Simulation summary

* cubic Sc2O3 (Ia-3, cubic), migration of the gold interstitial, path: the lowest for long-range travel, charge +1: r2SCAN meta-GGA (remark: a rival form or path lies close; not checked against measurements) migration energy Em at ΔV/V0 = -1.5% (hydrostatic) 1.396 eV, migration energy Em at ΔV/V0 = +1.5% (hydrostatic) 1.160 eV, Em at -2% biaxial (001) in-plane strain, most favourable orientation 1.455 eV, migration energy at -1% strain under uniaxial stress along [110], most favorable orientation 1.239 eV, migration energy at +1% strain under uniaxial stress along [110], most favorable orientation 1.167 eV
* zircon-type HfSiO4, migration of the vanadium interstitial, path: the lowest for long-range travel along one line, charge +2: r2SCAN meta-GGA (remark: the supercell may bias an open shell's anisotropy; not checked against measurements) migration energy Em at ΔV/V0 = -1.5% (hydrostatic) 1.098 eV, migration energy Em at ΔV/V0 = +1.5% (hydrostatic) 0.995 eV, diffusion barrier at -2% equibiaxial strain in the (001) plane 1.290 eV, diffusion barrier at +2% equibiaxial strain in the (001) plane 0.790 eV, migration energy at -1% strain under uniaxial stress along [100], most favorable orientation 1.151 eV, migration energy at +1% strain under uniaxial stress along [100], most favorable orientation 1.028 eV
* sinoite (Si2N2O), migration of the palladium interstitial, path: the lowest for long-range travel along one line, charge +1: r2SCAN meta-GGA (remark: a rival form or path lies close; the supercell may bias an open shell's anisotropy; not checked against measurements) migration energy Em at ΔV/V0 = -1.5% (hydrostatic) 0.402 eV, migration energy Em at ΔV/V0 = +1.5% (hydrostatic) 0.265 eV, diffusion barrier at -2% equibiaxial strain in the (001) plane 0.525 eV, diffusion barrier at +2% equibiaxial strain in the (001) plane 0.200 eV, hopping barrier at ε = -1% under uniaxial stress σ ∥ [100] 0.334 eV, hopping barrier at ε = +1% under uniaxial stress σ ∥ [100] 0.327 eV
* Ag, vacancy-mediated magnesium diffusion on the silver sublattice, path: the lowest for long-range travel: DFT (PBEsol) (remark: this method missed its lab check) migration energy Em at ΔV/V0 = -1.5% (hydrostatic) 0.713 eV, migration energy Em at ΔV/V0 = +1.5% (hydrostatic) 0.644 eV, Em at -2% biaxial (111) in-plane strain, most favourable orientation 0.718 eV, Em at +2% biaxial (111) in-plane strain, most favourable orientation 0.602 eV, migration energy at -1% strain under uniaxial stress along [100], most favorable orientation 0.649 eV, migration energy at +1% strain under uniaxial stress along [100], most favorable orientation 0.619 eV